Crystal & Symmetry & Functional & Result \\
\hline
RbAuSiH$_{6}$ & P1 & r²SCAN + SOC & spin splitting of the valence band 3 meV; valence-band spin-splitting strength α$_{v}$ 0.07 eV Å; energy separation of the spin-split conduction bands 100 meV \\
NaTlS$_{2}$O$_{7}$ & P$\bar{1}$ & r²SCAN + SOC & spin splitting of the valence band 0.00 meV; valence-band spin-splitting strength α$_{v}$ 0.00 eV Å; energy separation of the spin-split conduction bands 0.00 meV; SOC-induced spin-splitting parameter α (conduction band) 0.00 eV Å \\